First-principles data

Q: What does rev-vdW-DF2//r2SCAN+rVV10 give for the reaction O-[C4H12NSi]* + Ru(EtCp)2 → O-Ru(EtCp)* + [C4H12NSi]EtCp* (Ru(EtCp)2 = bis(ethylcyclopentadienyl)ruthenium) at a full inhibitor layer of bis(dimethylamino)dimethylsilane (bound by SiMe2(NMe2)2 + H* → SiC4H12N* + C2H7N; 2.0 per nm²) on OH-terminated amorphous TiO2 (4.1 OH nm⁻²) (1.46 nm² of surface per supercell) (remark: not checked against measurements; one patch of a glass that a learned potential made)?
A: The ETS relative to the separated reactants is 2.66 eV, the activation barrier relative to the adsorbed state is 3.36 eV and the ΔE_rxn (separated reactants → adsorbed products) is 1.77 eV.

Task: estimate the r2SCAN meta-GGA result for an In atom (bonded to 5 O; 3.76 Å from the defect) at an O vacancy holding one H (charge +1; as H on metal; the missing O was bonded to 1 In and 2 Zn; nearest metals Zn at 1.8 Å, In at 2.0 Å, Zn at 2.8 Å, Zn at 2.9 Å and Zn at 3.0 Å) in amorphous In-Ga-Zn-O (In:Ga:Zn = 1:1:2) (remark: not checked against measurements; a learned potential made the glass; without the cell's charged background, about 0.2 eV higher per unit of positive charge; with the core hole its sign may differ).
Answer: initial-state In 1s core-level binding energy shift relative to the In average in the defect-free film 0.09 eV and initial-state ΔBE(In 1s) vs. the same atom without the defect 0.00 eV